Calculated properties

According to LDA, a (001) slab of Fe in Fm-3m (18.7 Å film) (remark: doubtful) has a γ_surf of 3.99 J/m^2. In experiments on Fe (phase not stated), the mean surface energy is 1.915 J/m² (at high temperature, in vacuum or inert gas, zero creep).

At the r2SCAN level, the (11-20) surface of In4AlAs2Sb3 in R3m (6.8 Å film) shows a conduction band minimum below the vacuum level of 4.47 eV.

At the rev-vdW-DF2 level, a (100) slab of MoPt2-type VNi2 (7.5 Å film) (remark: doubtful: it includes the strain energy of another functional's geometry) shows a γ_surf of 2.89 J/m^2.

At the LDA level, an isolated sheet of MgPbO2 in P4mm (2 layers) (remark: doubtful) shows a conduction band minimum below the vacuum level of 2.58 eV.

At the vdW-DF-C09 level, TaNbCr4 in F-43m shows an electronic DOS in a window of about ±0.4 eV centered on the Fermi energy of 1.072 states/eV per atom.

At the RPBE level, Ba2ScTaO6 in Amm2 shows a direction-averaged optical dielectric constant of 4.856.

According to PBEsol, a neutral In vacancy (V_{In}) in wurtzite InAs (36-atom cell) has an average outward relaxation of the first-neighbor shell around the defect of -0.344 Å and a displacement d_max of the most displaced host atom of 0.434 Å.

At the r²SCAN+D3(BJ) level, a (11-20) slab of CdZnSSe in R3m (12.0 Å film) shows an ionization energy of 5.91 eV.

According to PBEsol+D3(BJ), Cd substituting for Al (next to 4 As) in Al4PAs3 in Pmm2 (1 in 16) has a calculated maximum gap around the Fermi energy of 1.084 eV and a calculated HOMO-LUMO gap of 0.000 eV.

According to PBEsol, the (11-20) surface of δ-WN in P-6m2 (5.7 Å film) has a γ_surf of 2.03 J/m^2.

According to PBE, Ca6N2SbAs in Fm-3m has a m_e* of 0.21 mₑ.

At the PBEsol level, SrSiN2 in P21/c shows an enthalpy of formation of -1.34 eV atom⁻¹.

According to PBEsol, a (10-10) slab of hexagonal CdTe (16.2 Å film) (remark: doubtful: it includes the strain energy of another functional's geometry) has a γ_surf of 0.24 J/m^2.

According to optB88-vdW, W4Ge3Si5 in Amm2 has an electronic DOS in a window of about ±0.4 eV centered on the Fermi energy of 0.188 states/eV per atom.

According to PBE, a (11-20) slab of CoCu in P-6m2 (4.9 Å film) has an electronic DOS in a window of about ±0.2 eV centered on the Fermi energy of 1.069 states/eV per atom, a DOS spin polarization near E_F of -62.44 % and a largest single-site spin moment (m_max) of 1.892 μ_B.

According to rev-vdW-DF2, the neutral Mo self-interstitial (Mo_{i}) in WMo3Te8 in Pmm2 (24-atom cell, from the pure elements) has a formation energy of 2.88 eV.

According to PBEsol, a Ge-on-Si substitution (Ge_{Si}) in SiO2 in C2/c (1 in 12) has an energy of substitution of 3.74 eV.

At the r²SCAN+rVV10 level, a (010) slab of MgCdZn2O4 in Amm2 (11.8 Å film) (remark: doubtful: it includes the strain energy of another functional's geometry) shows a γ_surf of 2.73 J/m^2.

At the SevenNet-l3i5+D3(BJ) (machine-learned potential) level, MgGeO3 in C2/m shows an isotropic shear modulus μ (Hill approximation) of 33.15 GPa and a Hill-averaged Young's modulus of 91.99 GPa.

At the optB88-vdW level, a (001) slab of Fe2CoPd in Cmcm (4.0 Å film) shows a workfunction of 4.64 eV.

At the PBEsol+D3 level, a Te-on-Sb substitution (Te_{Sb}) (site 1 of 4) in Ga5Al2As3Sb4 in R3m (8.33% Te) shows a calculated HOMO-LUMO gap of 0.000 eV.

According to PBE, a (11-20) slab of CsVBr3 in P63/mmc (11.2 Å film) (remark: not the ground state) has a magnetization M of 0.60 μB/atom.

According to LDA, a neutral Mg antisite on the Ti site (Mg_{Ti}) in Mg2TiGeO6 in R3 (40-atom cell, from the pure elements) (remark: doubtful: it includes the strain energy of another functional's geometry) has a formation energy of 7.08 eV.

According to PBEsol, a (110) slab of B1 LuS (5.6 Å film) has a ⟨d_NN⟩ of 2.606 Å, a film thickness t from the outermost nuclear positions of 3.865 Å and a shortest interatomic distance of 2.554 Å.

At the r²SCAN+D3(BJ) level, an isolated sheet of In3Se2S in Cm (2 layers) (remark: doubtful) shows an ionization energy of 5.94 eV.

According to r²SCAN+D3(BJ), V substituting for Zr in a sheet of TiZrNTe2 (1 in 7) has an electronic DOS in a window of about ±0.4 eV centered on the Fermi energy of 0.413 states/eV per atom.

According to PBE, a neutral Cl vacancy (V_{Cl}) in ZrBrCl in P4/nmm (24-atom cell) has an average outward relaxation of the first-neighbor shell around the defect of -0.814 Å and a displacement d_max of the most displaced host atom of 0.815 Å.

According to LDA, Ta2O5 in Pmmn (remark: doubtful: it includes the strain energy of another functional's geometry) has an enthalpy of formation of -3.23 eV atom⁻¹. Measurements on Ta2O5 (phase not stated) find a formation enthalpy of -2090 kJ/mol (298 K).

At the PET-OMat-S (machine-learned potential) level, Co4HfZrSi4 in P4/mmm shows a bulk modulus K of 179 GPa.

According to PBEsol, a (001) slab of CoPdSi2 in P21 (9.3 Å film) has an electronic DOS in a window of about ±0.2 eV centered on the Fermi energy of 0.588 states/eV per atom.

According to r2SCAN, a Si-on-B substitution (Si_{B}) in RbMgBO3 in P63/mmc (1 in 6) has a lattice constant a of 5.379 Å, a unit-cell parameter c of 5.768 Å, a mean distance between the dopant and its 3 nearest neighbours of 1.641 Å and a ΔV_atom/V_atom of 3.729 %.

According to r2SCAN, a (001) slab of RuO2 in P42/mnm (20.1 Å film) has a workfunction of 4.41 eV. In the lab, RuO2 (P42/mnm) shows a work function of 5.1 eV.